crystal & symmetry & case & method & remark & result \\
\hline
Sn1 Ta1 Ti2 & P42/mmc & neutral Sn vacancy defect, periodic cell with 32 atoms & r²SCAN & - & average nearest-neighbor outward relaxation at the defect site -0.024 Å; largest atomic shift in the host crystal 0.083 Å \\
Ag1 La5 Pb3 & P63/mcm & Sr incorporated on the La sublattice (14-fold site), substituted fraction x = 1/20 & r2SCAN+SOC & - & electronic DOS in a window of about ±0.4 eV centered on the Fermi energy 0.892 states/eV per atom \\
Au3 Bi2 Sn2 & C2/m & - & r²SCAN & - & average volume per atom 26.0 Å³/atom \\
MnNi6Sb & P-6m2 & - & r²SCAN & not the ground state & electronic DOS in a window of about ±0.4 eV centered on the Fermi energy 0.748 states/eV per atom; DOS spin polarization near EF -41.07 %; max. atomic spin moment ms 3.876 Bohr magnetons \\
Mo1 Ni1 Pd1 Pt1(110) surface & P4mm & slab thickness = 5.7 Å & PET-OMat-S (machine-learned potential) & - & E_surf 2.18 J/m2 \\
Hg1 Mg1 Te3 Zn1(010) surface & Cm & slab thickness = 8.9 Å & r²SCAN & - & E_vac − E_CBM 3.63 eV \\
La4ZnAl2 & R-3m & (10-11) surface, 8.9 Å film & HISS & - & vacuum work function 2.99 eV \\
Mo2 S3 Te1 & P2/m & neutral Te interstitial, periodic cell with 24 atoms & r2SCAN+D3(BJ) & doubtful: the cells may differ in a second way, such as a distortion that only some of them made, so their differences needn't come from the stated change & largest atomic shift in the host crystal 1.088 Å \\